1. RbKAgRhH6 in P3m1: DFT (PBEsol) lowest optical-branch frequency at the BZ center (negative for an imaginary mode) 13.23 cm-1, average high-frequency dielectric constant 3.779, directionally averaged long-wavelength refractive index 1.944, birefringence Δn (n<sub>e</sub> − n<sub>o</sub>) 0.493
2. tetragonal ordered CuIn<sub>0.5</sub>Al<sub>0.5</sub>S<sub>2</sub> in I-42m, tetragonal, in the Cu<sub>2</sub>GaAlS<sub>4</sub> lattice: PET-OMAD-S (machine-learned potential) lowest optical-branch frequency at the BZ center (negative for an imaginary mode) 55.52 cm-1